Na2Zn2S3 [P21/c, monoclinic], (10-2)-oriented surface by r2SCAN+rVV10 => IP 4.86 eV
Ga3VO6 [Ia-3, cubic] by r2SCAN+U => magnetic moment per atom 0.00 μ_B/atom
PrCu3Ga2 [Cmmm] by r2SCAN (remark: 4f moments left out) => magnetic moment per atom 0.00 μ_B/atom
AgCdInSe3 [Cm, monoclinic] by DD-RSH-CAM with spin-orbit coupling => theoretical DD-RSH-CAM minimum direct gap minus fundamental gap 0.00 eV
CaY2O4 [Fd-3m, cubic], antisite Ca on the Y sublattice (Ca_{Y}) by the study of a defect (r2SCAN, against HSE06's band edges, with one trapped carrier's self-interaction removed) => formation energy of the defect with the Fermi level at mid-gap, under growth conditions that favour it -0.16 eV
CaAg7(P2O7)4 [C2, monoclinic] by r2SCAN => E_form -1.74 eV atom⁻¹
ScHf4NbSi4 [Pm, monoclinic] by r2SCAN (remark: 49% if the elements aren't told apart) => fraction of the Wulff shape covered by the predominant {hkl} family 15.8 %
Bi(NS2)8(AsF6)7F6 [C2/m, monoclinic] by HSE06 => theoretical band gap 2.80 eV